DFT results

HSE12s gives SnGa₄Zn₃Ca₂ [P-4m2] a density of states within about 0.4 eV of the Fermi energy of 0.203 states/eV per atom.
BEEF-vdW gives InPd₁₂Y₃ [P4/mmm] a density of states within about 0.4 eV of the Fermi energy of 0.579 states/eV per atom.
PBEsol predicts that CrMoNb₂N₄ [C2/m] has a density of states within about 0.4 eV of the Fermi energy of 0.323 states/eV per atom and a largest single-site spin moment (m_max) of 1.865 μ_B.
vdW-DF-C09 predicts that Al₆NiCo₅ [P2/m] has a density of states within about 0.4 eV of the Fermi energy of 0.545 states/eV per atom.
HSE06 predicts that Ag₂PdSc₃ [P4/mmm] has a density of states within about 0.4 eV of the Fermi energy of 0.589 states/eV per atom.
HSE06 gives the neutral As_Co defect in NiCoAs [Pnma] (24-atom cell) a density of states within about 0.4 eV of the Fermi energy of 0.370 states/eV per atom.
HSE06 gives the Ge_Pd defect in δ-Al₃Pd₂ [P-3m1] (8.33% Ge) a density of states within about 0.4 eV of the Fermi energy of 0.164 states/eV per atom.
r2SCAN+SOC predicts that a neutral Nb-on-Ti antisite (site 2 of 4) in Ti3NbC2N2 [Pm] (32-atom cell) has a density of states within about 0.4 eV of the Fermi energy of 0.346 states/eV per atom.
OFR2 predicts that the neutral Auᵢ defect in AuHf₄S₈ [I-4m2] (26-atom cell) has a density of states within about 0.4 eV of the Fermi energy of 0.338 states/eV per atom.
r2SCAN+rVV10+SOC gives the neutral Au_Sn defect (site 3 of 3) in Sn₆CuAu₃Ni₂ [P-3m1] (36-atom cell) a density of states within about 0.4 eV of the Fermi energy of 0.384 states/eV per atom.
r2SCAN gives Zn substituting for In (10-fold site) in Ag4In5 [C2/m] (1 in 15) a density of states within about 0.4 eV of the Fermi energy of 0.297 states/eV per atom.
MS-B86bl predicts that the neutral Va_C defect (site 3 of 4) in V₃Ti₅C₄ [Cm] (36-atom cell) has a density of states within about 0.4 eV of the Fermi energy of 0.760 states/eV per atom.